[r²SCAN+rVV10] amorphous Al₂O₃-SiO₂ (molar ratio 83.5:16.5) (remark: a learned potential made the glass): clamped-ion relative permittivity = 2.80, zero-frequency dielectric constant = 9.07
[r²SCAN+rVV10] amorphous Hf52Ba32Al16 oxide (remark: a learned potential made the glass): clamped-ion relative permittivity = 3.60, zero-frequency dielectric constant = 14.5
[r²SCAN+rVV10] amorphous Al₀.₅Hf₀.₃₉Sc₀.₁₁O₀.₇₃N₀.₆₅ (remark: a learned potential made the glass): clamped-ion relative permittivity = 4.76, zero-frequency dielectric constant = 17.8
[r²SCAN+rVV10] amorphous HfO₂-TiO₂ (molar ratio 54:46) (remark: a learned potential made the glass): clamped-ion relative permittivity = 4.90, zero-frequency dielectric constant = 24.1
[r²SCAN+rVV10] amorphous Se₃₄Ge₂₂Sb₂₂Te₂₂ (remark: a learned potential made the glass): clamped-ion relative permittivity = 13.5, zero-frequency dielectric constant = 30.6
[r²SCAN+rVV10] amorphous Al₂O₃–MgO–Y₂O₃ (56.5 mol% Al₂O₃, 38.7 mol% MgO, 4.8 mol% Y₂O₃) (remark: a learned potential made the glass): clamped-ion relative permittivity = 2.87, zero-frequency dielectric constant = 9.09
[r²SCAN+rVV10] amorphous TiO₂–Al₂O₃–HfO₂ (49.1 mol% TiO₂, 17 mol% Al₂O₃, 33.9 mol% HfO₂) (remark: a learned potential made the glass): clamped-ion relative permittivity = 4.40, zero-frequency dielectric constant = 18.2
[r²SCAN+rVV10] amorphous SiO₂–K₂O–B₂O₃–Na₂O (70.1 mol% SiO₂, 19.5 mol% K₂O, 5.2 mol% B₂O₃, 5.2 mol% Na₂O) (remark: a learned potential made the glass): clamped-ion relative permittivity = 2.16, zero-frequency dielectric constant = 6.52
[r²SCAN+rVV10] amorphous Al78La12Sr10 oxide (remark: a learned potential made the glass): clamped-ion relative permittivity = 2.98, zero-frequency dielectric constant = 11.5
[r²SCAN+rVV10] amorphous Ge27Se45Te28 (remark: a learned potential made the glass): clamped-ion relative permittivity = 8.34, zero-frequency dielectric constant = 12.5
[r²SCAN+rVV10] amorphous HfO₂–TiO₂–Al₂O₃–ZrO₂ (74.3 mol% HfO₂, 14.7 mol% TiO₂, 4.7 mol% Al₂O₃, 6.3 mol% ZrO₂) (remark: a learned potential made the glass): clamped-ion relative permittivity = 4.46, zero-frequency dielectric constant = 18.8
[r²SCAN+rVV10] amorphous In₂O₃–SnO₂–ZnO–SiO₂ (37 mol% In₂O₃, 32.9 mol% SnO₂, 19.2 mol% ZnO, 11 mol% SiO₂) (remark: a learned potential made the glass): clamped-ion relative permittivity = 4.16, zero-frequency dielectric constant = 14.8